r²SCAN+U run on CoGaO3 (R-3, rhombohedral) finished: 2p-projected electron count per O site in the occupied bands = 4.9, occupied O 2p band center relative to the valence band maximum = -3.15 eV
r²SCAN+rVV10 run on CoLa6Te2 (P-62m, hexagonal) finished: 5d-projected electron count per La site in the occupied bands = 2.4, lanthanum 5d band centre (filled states only, Fermi level at zero) = -1.59 eV, 4f-projected electron count per La site in the occupied bands = 0.2, lanthanum 4f band centre (filled states only, Fermi level at zero) = -1.25 eV, 3d-projected electron count per Co site in the occupied bands = 7.9, cobalt 3d band centre (filled states only, Fermi level at zero) = -1.48 eV
r²SCAN run on Ga2In7Sn2 (C2/m, monoclinic) finished: 4p-projected electron count per Ga site in the occupied bands = 1.8, gallium 4p band centre (filled states only, Fermi level at zero) = -3.70 eV, 5s-projected electron count per Sn site in the occupied bands = 1.5, tin 5s band centre (filled states only, Fermi level at zero) = -6.59 eV, 5p-projected electron count per Sn site in the occupied bands = 2.3, tin 5p band centre (filled states only, Fermi level at zero) = -3.22 eV
r²SCAN run on AgLa2Ni4Sb3 (P-4m2, tetragonal) finished: 5d-projected electron count per La site in the occupied bands = 2.3, lanthanum 5d band centre (filled states only, Fermi level at zero) = -2.57 eV, 4f-projected electron count per La site in the occupied bands = 0.2, lanthanum 4f band centre (filled states only, Fermi level at zero) = -1.78 eV, 3d-projected electron count per Ni site in the occupied bands = 9.0, nickel 3d band centre (filled states only, Fermi level at zero) = -1.65 eV
r²SCAN+rVV10 run on As3BiGa4 (Amm2, orthorhombic) finished: 4s-projected electron count per Ga site in the occupied bands = 1.1, gallium 4s band centre (filled states only, Fermi level at zero) = -7.45 eV, 4p-projected electron count per Ga site in the occupied bands = 1.9, 6s-projected electron count per Bi site in the occupied bands = 1.5, bismuth 6s band centre (filled states only, Fermi level at zero) = -11.34 eV, 6p-projected electron count per Bi site in the occupied bands = 3.3
r²SCAN run on As2NiTi3Zr3 (P-62m, hexagonal) finished: 4d-projected electron count per Zr site in the occupied bands = 3.3, zirconium 4d band centre (filled states only, Fermi level at zero) = -1.94 eV, 3d-projected electron count per Ti site in the occupied bands = 2.9, titanium 3d band centre (filled states only, Fermi level at zero) = -1.38 eV, 3d-projected electron count per Ni site in the occupied bands = 8.7, nickel 3d band centre (filled states only, Fermi level at zero) = -2.68 eV
r²SCAN run on GaPt2Zn (P4/mmm, tetragonal) finished: 4p-projected electron count per Ga site in the occupied bands = 2.5, gallium 4p band centre (filled states only, Fermi level at zero) = -5.17 eV
r²SCAN run on Ba2ScAsO6 (Fm-3m) finished: 5p-projected electron count per Ba site in the occupied bands = 5.9, occupied Ba 5p band center relative to the valence band maximum = -10.07 eV, 3d-projected electron count per Sc site in the occupied bands = 1.3, occupied Sc 3d band center relative to the valence band maximum = -2.75 eV, 4s-projected electron count per As site in the occupied bands = 0.7, occupied As 4s band center relative to the valence band maximum = -9.04 eV
r²SCAN+rVV10 run on C14H10CdN2O5 (P2/c, monoclinic) finished: 2p-projected electron count per N site in the occupied bands = 3.2, occupied N 2p band center relative to the valence band maximum = -4.19 eV, 1s-projected electron count per H site in the occupied bands = 0.6, occupied H 1s band center relative to the valence band maximum = -6.04 eV, 4d-projected electron count per Cd site in the occupied bands = 10, occupied Cd 4d band center relative to the valence band maximum = -6.95 eV
r²SCAN+U+rVV10 run on Br8CaMn2Rb (P-3, trigonal) finished: 4p-projected electron count per Rb site in the occupied bands = 6.0, rubidium 4p band centre (filled states only, Fermi level at zero) = -9.65 eV, 3d-projected electron count per Mn site in the occupied bands = 5.2, manganese 3d band centre (filled states only, Fermi level at zero) = -3.09 eV, 4p-projected electron count per Br site in the occupied bands = 5.6, bromine 4p band centre (filled states only, Fermi level at zero) = -1.62 eV
r²SCAN run on MnPt7Sb2 (I4/mmm, tetragonal) finished: 3d-projected electron count per Mn site in the occupied bands = 5.5, manganese 3d band centre (filled states only, Fermi level at zero) = -2.91 eV, 5d-projected electron count per Pt site in the occupied bands = 9.1, platinum 5d band centre (filled states only, Fermi level at zero) = -3.39 eV, 5s-projected electron count per Sb site in the occupied bands = 1.6, antimony 5s band centre (filled states only, Fermi level at zero) = -10.51 eV
r²SCAN run on ScAgAs2 (P4/nmm) finished: 4p-projected electron count per As site in the occupied bands = 3.8, arsenic 4p band centre (filled states only, Fermi level at zero) = -3.01 eV
r²SCAN run on 6H-perovskite Ba3EuO9Ru2 finished: 5p-projected electron count per Ba site in the occupied bands = 5.9, barium 5p band centre (filled states only, Fermi level at zero) = -12.68 eV, 5d-projected electron count per Eu site in the occupied bands = 1.3, europium 5d band centre (filled states only, Fermi level at zero) = -4.09 eV, 4f-projected electron count per Eu site in the occupied bands = 6.3, europium 4f band centre (filled states only, Fermi level at zero) = -0.84 eV
r²SCAN run on Hf2N4ScTi (P2/m, monoclinic) finished: 2p-projected electron count per N site in the occupied bands = 4.2, nitrogen 2p band centre (filled states only, Fermi level at zero) = -5.32 eV
r²SCAN run on C3Cr4Mn2Zn3 (C2/c, monoclinic) finished: 2p-projected electron count per C site in the occupied bands = 3.4, carbon 2p band centre (filled states only, Fermi level at zero) = -4.55 eV
r²SCAN run on FeRh4Zn2Ge (P4/mmm) finished: 3d-projected electron count per Fe site in the occupied bands = 6.4, iron 3d band centre (filled states only, Fermi level at zero) = -3.92 eV, 4d-projected electron count per Rh site in the occupied bands = 8.6, rhodium 4d band centre (filled states only, Fermi level at zero) = -2.80 eV, 3d-projected electron count per Zn site in the occupied bands = 10, zinc 3d band centre (filled states only, Fermi level at zero) = -7.36 eV
r²SCAN run on SrCaSn (P4/nmm) finished: 5s-projected electron count per Sn site in the occupied bands = 1.7, occupied Sn 5s band center relative to the valence band maximum = -6.42 eV, 5p-projected electron count per Sn site in the occupied bands = 4.5, occupied Sn 5p band center relative to the valence band maximum = -0.93 eV
r²SCAN run on Al4IrLaSi2 (P4/mmm, tetragonal) finished: 5d-projected electron count per La site in the occupied bands = 2.2, lanthanum 5d band centre (filled states only, Fermi level at zero) = -3.19 eV, 4f-projected electron count per La site in the occupied bands = 0.3, lanthanum 4f band centre (filled states only, Fermi level at zero) = -1.42 eV, 5d-projected electron count per Ir site in the occupied bands = 8.2, iridium 5d band centre (filled states only, Fermi level at zero) = -3.52 eV
r²SCAN+rVV10 run on C20H20AgF6N4P (I-4, tetragonal) finished: 4d-projected electron count per Ag site in the occupied bands = 9.9, occupied Ag 4d band center relative to the valence band maximum = -1.72 eV, 2p-projected electron count per C site in the occupied bands = 2.9, occupied C 2p band center relative to the valence band maximum = -5.56 eV, 3p-projected electron count per P site in the occupied bands = 0.8, occupied P 3p band center relative to the valence band maximum = -8.48 eV
r²SCAN run on BNSn2Ti4 (P-3m1, trigonal) finished: 3d-projected electron count per Ti site in the occupied bands = 2.8, titanium 3d band centre (filled states only, Fermi level at zero) = -2.17 eV, 5s-projected electron count per Sn site in the occupied bands = 1.5, tin 5s band centre (filled states only, Fermi level at zero) = -7.64 eV, 5p-projected electron count per Sn site in the occupied bands = 2.9, tin 5p band centre (filled states only, Fermi level at zero) = -3.38 eV
r²SCAN run on DyNiIn2 (Cmcm) finished: 5p-projected electron count per In site in the occupied bands = 2.3, indium 5p band centre (filled states only, Fermi level at zero) = -2.87 eV
r²SCAN+rVV10 run on Cl9Mg2PbRb3 (P-3m1, trigonal) finished: 4p-projected electron count per Rb site in the occupied bands = 6.0, occupied Rb 4p band center relative to the valence band maximum = -9.26 eV, 6s-projected electron count per Pb site in the occupied bands = 2.0, occupied Pb 6s band center relative to the valence band maximum = -5.47 eV, 6p-projected electron count per Pb site in the occupied bands = 1.3, 3p-projected electron count per Cl site in the occupied bands = 5.7
r²SCAN run on cubic perovskite BaO3Pa finished: 5p-projected electron count per Ba site in the occupied bands = 5.9, occupied Ba 5p band center relative to the valence band maximum = -15.81 eV, 6d-projected electron count per Pa site in the occupied bands = 1.5, occupied Pa 6d band center relative to the valence band maximum = -6.57 eV, 5f-projected electron count per Pa site in the occupied bands = 1.9, occupied Pa 5f band center relative to the valence band maximum = -2.58 eV
r²SCAN run on Ca5O6Pd (C2/m, monoclinic) finished: 4d-projected electron count per Pd site in the occupied bands = 8.6, occupied Pd 4d band center relative to the valence band maximum = -2.16 eV, 2p-projected electron count per O site in the occupied bands = 5.3, occupied O 2p band center relative to the valence band maximum = -2.11 eV